Computed values

HSE06 + spin-orbit coupling gives WMoSe4 [Cmm2] a Seebeck coefficient along a at zero doping and T = 900 K of 17 μV K⁻¹, a b-axis Seebeck coefficient αb (undoped, T = 900 K) of -298 μV K⁻¹ and an intrinsic c-axis thermopower at 900 K of -10 μV K⁻¹.

r²SCAN + spin-orbit coupling gives BiSe2 [C2/m] (remark: The undoped crystal's own electrons and holes change the coefficient by 10 μV/K or more up to 10¹⁸ per cm³ at 600 K and up to 10¹⁹ at 900 K, and the second set's often at heavier doping and lower temperature too. Those values hang on the gap, and on giving electrons and holes the same relaxation time. r2SCAN usually makes a gap too narrow. HSE06 gives these bands a gap of 0.70 eV) a S_undoped(300 K) of -100 μV K⁻¹, a S_undoped(600 K) of -8 μV K⁻¹ and a S_undoped(900 K) of 24 μV K⁻¹.